First-principles data

r²SCAN+rVV10 run on Ag3(CO3)2 [P-1], at 300 K finished: third- to second-order force ratio F_3/F_2 in percent at classical thermal displacements = 15, four-phonon percentage of the total scattering rate of heat-carrying phonons = 28, tunnelling contribution as a percentage of thermal conductivity = 23
DFT-r2SCAN run on Al₂Hf₆N [Fm3̄m] finished: TCR at 300 K = 0.36 % per K, volume resistivity at 77 K = 42 μΩ·cm, lowest 8 nm nanowire resistivity among the three axes at 300 K = 250 μΩ·cm, current-weighted electron mean free path at 300 K = 1.1 nm, Drude scattering time τ at 300 K = 4.0 fs, electronic thermal conductivity κ_e at 300 K estimated using the Wiedemann-Franz law = 3.2 W/m·K
r²SCAN with spin–orbit coupling run on P₂Se₆Sr₂ [P2₁/c], electrons as charge carriers finished: absolute Seebeck coefficient S(T = 600 K) at doping level N = 1e+18 cm⁻³ = -707 uV/K, absolute Seebeck coefficient S(T = 600 K) at doping level N = 1e+19 cm⁻³ = -509 uV/K, absolute Seebeck coefficient S(T = 600 K) at doping level N = 1e+20 cm⁻³ = -312 uV/K, absolute Seebeck coefficient S(T = 600 K) at doping level N = 1e+21 cm⁻³ = -129 uV/K
r²SCAN with spin–orbit coupling run on ordered ZnSe₀.₂S₀.₈ [I4̄m2], electrons as charge carriers finished: absolute Seebeck coefficient S(T = 900 K) at doping level N = 1e+18 cm⁻³ = -423 uV/K, absolute Seebeck coefficient S(T = 900 K) at doping level N = 1e+19 cm⁻³ = -232 uV/K, absolute Seebeck coefficient S(T = 900 K) at doping level N = 1e+20 cm⁻³ = -84 uV/K